DFT results

1. Sr3FeGe2O9 (space group P-3m1): r2SCAN+U formation energy -2.41 eV/atom
2. Ca2Ni4GeP3 (space group P-4m2): r²SCAN states at the Fermi level per eV per atom of its element (Ca 3d) 0.28, states at the Fermi level per eV per atom of its element (Ni 3d) 0.66, states at the Fermi level per eV per atom of its element (Ge 4s) 0.11, states at the Fermi level per eV per atom of its element (Ge 4p) 0.25, states at the Fermi level per eV per atom of its element (P 3p) 0.41
3. CaNiAsN (space group P4/nmm): r²SCAN net magnetic moment 0.00 μB/atom
4. Co2(SeO3)Cl2 (space group P21/m): r2SCAN+U+rVV10 mean Bader charge (Co) 1.37 e, mean Bader charge (Se) 2.11 e, mean Bader charge (Cl) -0.66 e, mean Bader charge (O) -1.18 e
5. C15H14F2O3S (space group P-1): r2SCAN+rVV10 electron mass (at 7° from b) 12 m_e, electron mass (at 7° from the normal to the bc plane) 24 m_e
6. ScMn3Rh4 (space group Im-3m): r²SCAN mean Bader basin volume (Sc) 9.2 Å³, mean Bader basin volume (Mn) 10.9 Å³, mean Bader basin volume (Rh) 18.5 Å³
7. La4ZnGaO (space group Cmcm): r²SCAN interband ε2 (3 eV) 8.6, interband ε2 (5 eV) 4.3
8. Ti5Si2As (space group I4/mcm): r²SCAN elastic constant (C11) 316 GPa, elastic constant (C12) 60.5 GPa, elastic constant (C13) 99.4 GPa, elastic constant (C33) 192 GPa, elastic constant (C44) 101 GPa, elastic constant (C66) 105 GPa